At the r²SCAN-D4/SMD//B3LYP-D4 with no outer waters level, the aqueous equilibrium [Pb(H2O)6]²⁺ + C2H4O7P2⁴⁻ ⇌ [Pb(C2H4O7P2)(H2O)]²⁻ + 5 H2O (ligand, in any protonation state: 1-hydroxyethane-1,1-diphosphonate) (remark: the same calculation in ωB97M-V/SMD missed its lab check; the method's mean absolute error on like measurements is 8.8 log units) shows a common logarithm of the equilibrium binding constant at 25 °C of 33.5.
According to r2SCAN, a Zn atom (bonded to 4 O; 3.92 Å from the defect) at an O vacancy (charge 0; the missing O was bonded to 4 Zn; nearest metals Zn at 1.4 Å, Zn at 1.7 Å, Zn at 2.1 Å, Zn at 2.5 Å and Zn at 3.6 Å) in amorphous In-Zn oxide (In:Zn = 1:5) (remark: such values missed their lab check; a learned potential made the glass) has a zinc-67 quadrupolar coupling C_Q of -23.3 MHz and an asymmetry parameter of the nuclear quadrupole interaction of 0.54.
According to r²SCAN+rVV10, a surface Ru atom (bonded to H and 9 Ru; level with the adsorbate-free surface's top heavy atom; one of 4 alike) beside the adsorbed product of the step Ru(dmbd)(CO)3 → C9H9O3Ru* + H* (Ru(dmbd)(CO)3 dissociates at a C-H bond of one of the diene's methyls; dmbd = 2,3-dimethylbutadiene) on Ru(0001) (clean surface) (coverage 0.99 per nm²) (remark: the product may have lower forms) has a bonded Ru–H distance of 1.89 Å, a min. Ru-Ru bond distance of 2.56 Å and a longest Ru–Ru bond length of 2.73 Å.
According to r²SCAN with semicore states, a Ga atom (bonded to 5 O at 1.89 to 2.11 Å) in Ga2O3 in the amorphous phase (defect-free, quenched sample 3) (remark: such values missed their lab check; a learned potential made the glass) has a gallium-71 quadrupolar coupling C_Q of 19.3 MHz.
At the rev-vdW-DF2 level, the reaction AlH3(N(CH3)3)* → AlH2(N(CH3)3)* + H* on Al-terminated θ-CuAl2(001) shows an Al–H distance in the transition state, breaking bond of 2.58 Å, an absolute value of the transition-state imaginary frequency, frozen slab of 654 cm-1, a Q_ads^TS (Bader, net) of -1.00 e and a ΔZPE‡ (forward) of -0.07 eV.
According to ωB97X-D3(BJ), gaseous VO2(OH)⁺ (doublet, cation of: hydroxodioxovanadium) has a maximum Hirshfeld atomic spin population among the single-atom O ligands at the V centre of 0.95 and a Hirshfeld spin population of the OH ligand of 0.02.
At the PBEsol + Landauer transport level, Ag substituting for Si at the (011) twin boundary in C54 TiSi2 (0.88 solute atoms per nm², with a the shortest axis and c the longest) (remark: the same calculation in r2SCAN missed its lab check on pure metals' clean boundaries; may not be converged) shows a solute-induced increase in specific grain boundary resistance of 0.323 fΩ m², a RA product of 1.11 fΩ m², a 1 − T̄ (T̄ = mean electron transmission probability) of 40.4 % and a specific Landauer conductance (per unit area) of 0.3647 ×10¹⁵ S/m².
At the HSEsol level, Al on Zn's site next to Li on Zn's site in InGaZnO4 (P2/m) (with its cations ordered, in its lowest form at each charge) (remark: the supercell may bias an open shell's anisotropy; not checked against measurements) shows a dE_f/dε_∥ ((001) biaxial strain, tension positive, charge state +1, EF = E_VBM) of 141 meV/% and a formation energy change per unit tensile strain under [100] uniaxial stress, q = +1, EF at the valence band maximum of 29 meV/%.
According to TASK on r²SCAN+rVV10 geometries, a shorted capacitor of polar (Pca21) Hf0.5Zr0.5O2 (001) between W(110) electrodes (8 cation planes thick, ordered alloy, bcc W strained to fit the film, abrupt single-domain model, polarization counted from cubic fluorite, with 1/6 O added for each outermost cation at its top interface, polarized toward the top interface) (remark: not checked against measurements) has an E⊥ in the film (normal to the film plane, negative if opposing P) of 1.7 MV/cm.
According to optB86b-vdW on r²SCAN geometries, Si migration by the vacancy mechanism in Al3Sc (Pm-3m) (on Al's site, paired with a vacancy of Al, rich limits set by the pure elements or spontaneous vacancies, ignoring other compounds) (remark: the same calculation in r2SCAN missed its lab check; diffusion in real samples may be far faster) has an Al-rich activation energy for diffusion via equilibrium vacancies of 2.30 eV and a Sc-rich activation energy for diffusion via equilibrium vacancies of 1.66 eV.
According to LAK on r²SCAN geometries, an O atom (bonded to 2 In and 2 Zn; 3.82 Å from the defect) at interstitial H (charge +1; as a hydroxyl; nearest metals Zn at 2.3 Å, Zn at 2.4 Å, In at 2.6 Å, In at 2.6 Å and In at 2.8 Å) in amorphous phase of In-Ga-Zn-O with 3:1:2 cation stoichiometry (remark: such values missed their lab check; a learned potential made the glass) has a nuclear quadrupole coupling constant C_Q of ¹⁷O of -1.15 MHz.
According to LAK on r²SCAN geometries, an O atom (bonded to 4 In; 3.60 Å from the defect) at interstitial H (charge +1; as a hydroxyl; nearest metals In at 2.5 Å, In at 2.6 Å, In at 2.7 Å, In at 2.7 Å and In at 3.0 Å) in amorphous phase of In-Ga-Zn-O with 5:1:3 cation stoichiometry (remark: such values missed their lab check; a learned potential made the glass) has a nuclear quadrupole coupling constant C_Q of ¹⁷O of -2.79 MHz.
According to rev-vdW-DF2, solid C8H24N4O4Si (SMILES CN(C)O[Si](ON(C)C)(ON(C)C)ON(C)C) (molecular crystal, space group P21/c, 4 formula units per primitive cell) (remark: this method missed its lab check on differences between like compounds; this functional's sublimation energies depend on the pseudopotentials) has an electronic energy change on sublimation (no vibrational terms) of 110.3 kJ mol⁻¹, a Δ_subH at 298 K (approximated by static Δ_subE − 2RT) of 105.3 kJ mol⁻¹, a negative of the intermolecular lattice energy of 118.7 kJ mol⁻¹ and a single-molecule energy change on optimisation in vacuo from the solid-state geometry of -8.5 kJ mol⁻¹.
According to PBEsol, the amorphous phase of Al2Sc (melt-quenched) (remark: a learned potential made the glass) has a mass per unit volume of 2.93 g cm⁻³ and a volume change from the Fd-3m crystal with as many atoms (uncertain by 0.5 points or more) of 4.9 %.
According to HSE06 ΔSCF, an O atom (bonded to 3 Hf at 2.02 to 2.11 Å; 2.0 Å from the defect's centre; 3.4 Å into the amorphous HfO2 from the interface) at an O vacancy (charge +1; spin moment 1 μB; 2.7 Å into the amorphous HfO2 from the interface) in a stack of amorphous HfO2 on amorphous SiO2 (remark: atoms' shifts narrowly missed their lab check; one small model of the interface; the mean of any spin-split line; includes a wider rearrangement of the stack) has an O 1s binding energy shift with respect to the same atom without the defect of 0.50 eV.
According to r²SCAN+rVV10, cation–anion co-doped tetragonal HfO2 (P42/nmc) with Nb on 12.5% of cation sites and N on 6.25% of anion sites (stress-free, one quasi-random Hf28Nb4O60N4 cell) (remark: the tetragonal cell is distorted, and is tetragonal only on average) has an effective coordination of Nb atoms of 4.6, an average first-shell bond length of Nb of 1.962 Å, an effective coordination of Hf atoms of 6.6, an average first-shell bond length of Hf of 2.135 Å, an effective coordination of O atoms of 3.2 and an average first-shell bond length of O of 2.119 Å.
At the B3LYP-D4/C-PCM with no outer waters level, C2HF3O2 in an aqueous medium (singlet, protonated at carboxyl O; ligand, in any protonation state: trifluoroacetate) shows an internuclear distance between the most positively charged H and the O bonded to it of 0.979 Å and a zero-point energy correction of 100.5 kJ mol⁻¹.
According to optB88-vdW//rev-vdW-DF2, CO2 on Al-terminated Al3Ti(110) (remark: the same calculation in rev-vdW-DF2 missed its lab check) has a chemisorption or physisorption energy (negative if bound) of -0.89 eV and an E_form (ref. H2O(g), CH4(g), H2(g)) of 0.98 eV.
At the HSE06 on r²SCAN geometries level, an In atom (neighbours O at 2.06, 2.06, 2.12, 2.19 and 2.22 Å; nearest metal Zn at 3.00 Å; 2.7 Å from the defect) at interstitial H (charge +1; as a hydroxyl; nearest metals In at 2.6 Å, In at 2.7 Å, Zn at 2.9 Å, In at 3.2 Å and In at 3.3 Å) in amorphous phase of In-Ga-Zn-O with 4:2:3 cation stoichiometry (remark: such values missed their lab check, which had only other elements; a learned potential made the glass) shows a quadrupole coupling constant C_Q of ¹¹⁵In of 124 MHz and an asymmetry parameter of the nuclear quadrupole interaction of 0.43.
According to r2SCAN, 2 H added to a Zn vacancy near the interface of a-HfO2 deposited on a-InGaZn4O7 (2.2 Å into the amorphous InGaZn4O7 from interface 1) (remark: one site in one model; a metastable level in HSE06; the glass itself may hold the carrier; the passivant doesn't stay bonded at the defect; the defect moves or rebonds away from this site; includes a wider rearrangement of the stack; the same calculation in HSE06 missed its lab check) has a trap energy ET − EV for the +3/+2 transition, with respect to the a-InGaZn4O7 valence band of 0.62 eV and a trap energy ET − EV for the +2/0 transition, with respect to the a-InGaZn4O7 valence band of 0.43 eV.
At the HSE06 level, an O vacancy with added H near the interface of orthorhombic Hf0.5Zr0.5O2(100) on amorphous SiO2 (0.3 Å into the orthorhombic Hf0.5Zr0.5O2 from interface 1) (remark: one site in one model; the passivant doesn't stay bonded at the defect; includes a wider rearrangement of the stack; its depth differs with its charge; not checked against measurements) shows a binding energy (positive if bound) relative to a free H atom (Fermi level at the VBM of orthorhombic Hf0.5Zr0.5O2) of 6.01 eV and a binding energy (positive if bound) relative to a free H atom (Fermi level at mid-gap of orthorhombic Hf0.5Zr0.5O2) of 3.23 eV.
According to r²SCAN+rVV10, a surface W atom (bonded to 10 W, and to O and Cl of the adsorbate; 0.1 Å above the adsorbate-free surface's top heavy atom) beside intact adsorbed MoO2Cl2 on W(110) (clean surface) (coverage 0.88 per nm²) (remark: partly dissociated, with a bond stretched by over 18%; at best metastable, as a reacted form is lower) has a min. W-W bond distance of 2.74 Å, a longest W–W bond length of 3.27 Å, a W(surface)-O(adsorbate) bond distance of 2.20 Å and a W(surface)-Cl(adsorbate) bond distance of 2.54 Å.
At the transition-state theory on r²SCAN+rVV10 level, one NH3 molecule in a-C:H (36 at.% H, C96H54) (at one cell's bottleneck, in a ring of 17 C atoms, centred 1.54 Å from the nearest atom of the undisturbed glass, closest contact H to H 1.67 Å) (remark: not checked against measurements; the glass is a bond-switching model; for the intact gas, which may also react with the glass; uncertain by an order of magnitude or more; a real film may be far more permeable) shows a log10 permeability coefficient (mol m⁻¹ s⁻¹ Pa⁻¹) for that cell at 200 °C, dilute gas of -36.0 and a log10 permeability coefficient (mol m⁻¹ s⁻¹ Pa⁻¹) for that cell at 400 °C, dilute gas of -29.9.
At the HSE06+rVV10 on r²SCAN+rVV10 geometries level, Ir (single atom) / free-standing 1L h-BN with one V_N (where it lands from above, in a periodic sheet of 71 atoms) shows an ε_HOMO relative to E_vac on the atom's side of -6.07 eV and a lowest unoccupied molecular orbital (LUMO) energy with respect to the vacuum on the atom's side of the sheet of -2.20 eV.
According to r²SCAN+rVV10, germanium-doped ZrO2, antipolar orthorhombic phase (Pbca), dopant concentration 6.25% of cation sites (clamped to the polar phase's (001) plane at 0% biaxial strain, in its own lowest orientation, one quasi-random Zr30Ge2O64 cell) has a crystal volume per cation-sublattice site of 33.41 Å3 and a mean biaxial stress (tension positive) of 1.8 GPa.
At the r²SCAN on r²SCAN+rVV10 geometries level, a free-standing rutile (P42/mnm) TiO2(101) slab with 6 cation layers (2×1 cell, with 1 H2O taken up on each face per 50 Å² cell) (remark: the same calculation in r2SCAN+rVV10 missed its lab check) shows a γ_surf (mean of both faces, relative to the crystal and free H2O at 0 K) of 0.78 J/m² and a ΔE per adsorbed H2O with respect to the clean film (negative when adsorption is favored) of -1.448 eV.
At the RPBE on rescaled r²SCAN geometries level, a free-standing 0.75 nm diameter [111] nanowire of CoSi (P213) (32 atoms per repeat, as Co16Si16, 300 K, current along the wire) (remark: not checked against measurements; partly reconstructed from the ideal cut; a lower magnetic state may have been missed) shows a ballistic conductance of 1.58 G₀, a ballistic electrical conductance divided by cross-section area of 0.268 ×10¹⁵ S/m², a specific ballistic conductance (G/A) divided by its bulk value of 3.47, a conductivity ratio σ/σ_bulk assuming equal, constant relaxation times of 2.06 and a relative contribution of the majority spin channel to the total ballistic conductance of 47 %.
According to HSE06, a phosphorus interstitial in rutile MgF2 (remark: a lower state may be missing; the host's gap may be too narrow; this method missed its lab check) has a (+2/+3) defect level above the top of the valence band of 3.99 eV, a (+2/+3) defect level below the bottom of the conduction band of 5.47 eV, a (+1/+2) defect level above the top of the valence band of 4.62 eV, a (+1/+2) defect level below the bottom of the conduction band of 4.85 eV, a (0/+1) defect level above the top of the valence band of 5.99 eV and a (0/+1) defect level below the bottom of the conduction band of 3.48 eV.
At the r2SCAN level, Ge (Fd-3m) (in shear on (110) along [001], other stresses relaxed) shows a ΔV/V0 at shear strain γ = 21% of 1.9 %, a ΔV/V0 at shear strain γ = 24.5% of 2.4 %, a ΔV/V0 at shear strain γ = 28% of 3.3 % and a ΔV/V0 at shear strain γ = 31.5% of 4.2 %.
At the r2SCAN level, Yb-doped layered hexagonal AlN (25% of cation sites, layers held flat) (stress-free, one quasi-random Al36Yb12N48 cell) (remark: not checked against measurements) shows a ΔE vs. wurtzite (B4) of 213.3 meV per formula unit.
At the transition-state theory on rev-vdW-DF2//r²SCAN+rVV10 level, the reaction O-H* + HfCpCl3 → O-Hf(C5H5)Cl2* + HCl (HfCpCl3 = trichloro(cyclopentadienyl)hafnium) at a full inhibitor layer of (dimethylamino)trimethylsilane (bound by SiMe3(NMe2) + H* → SiC3H9* + C2H7N; 2.5 per nm²), less one molecule per cell, on amorphous HfO2 with 6.7 OH/nm² (1.19 nm² cell, gas at 10 Pa) (remark: not checked against measurements; one patch of a glass that a learned potential made; with estimated vibrations) shows a common logarithm of the net per-site reaction rate in s⁻¹ at 150 °C, competition from other reactions ignored of -2.7, a common logarithm of the net per-site reaction rate in s⁻¹ at 250 °C, competition from other reactions ignored of -2.6 and a common logarithm of the net per-site reaction rate in s⁻¹ at 350 °C, competition from other reactions ignored of -2.5.
According to PBE0-D3(BJ)//ωB97X-D3(BJ), gaseous Ir(CO)(N2)⁺ (triplet, cation of: carbonyl(dinitrogen)iridium) (remark: the singlet is spin-contaminated, so the true gap is probably about twice this) has a relative electronic energy of the singlet (triplet = 0) of 0.23 eV.